Computed values

## (110) surface of copper, initially bare, with 11.2 bromine atoms added per square nanometer, recoil ejection of Br from the surface, Br atom 2.79 Å below the topmost atom, with 4 Br-Cu bonds to the surface, recoil along the outward surface normal, 0.72 nm² cell, 0 K
r2SCAN+rVV10 on r2SCAN geometries results
remark: the same calculation in r2SCAN missed its lab check on differences between elements' cohesive energies
frozen-atom removal energy (to take neutral Br far away with every atom frozen): 3.64 eV

## (111) surface of aluminum, initially bare, with 10.9 chlorine atoms added per square nanometer, recoil ejection of Cl from the surface, 0.83 nm² slab at 0 K, outermost Cl launched along the outward normal, 1 bond to substrate Al
r2SCAN+rVV10 on r2SCAN geometries results
remark: the same calculation in r2SCAN missed its lab check on differences between elements' cohesive energies
frozen-atom removal energy (to take neutral Cl far away with every atom frozen): 5.06 eV

## (100)-oriented TiN with 11.2 × 10¹⁴ oxygen atoms/cm² added to its bare surface, recoil ejection of O from the surface, 0.71 nm² slab at 0 K, outermost O launched along the outward normal, 2 bonds to substrate Ti
r2SCAN results
remark: not checked against measurements
frozen-atom removal energy (to take neutral O far away with every atom frozen): 8.61 eV

## p(2×2)-reconstructed Si(100) slab (initially adsorbate-free, tilted dimers) with Br added at a surface density of 5.1 nm⁻², recoil ejection of Br from the surface, 1.18 nm² slab at 0 K, outermost Br launched along the outward normal, 1 bond to substrate Si
r2SCAN+rVV10 on r2SCAN geometries results
remark: the same calculation in r2SCAN missed its lab check on differences between elements' cohesive energies
frozen-atom removal energy (to take neutral Br far away with every atom frozen): 3.70 eV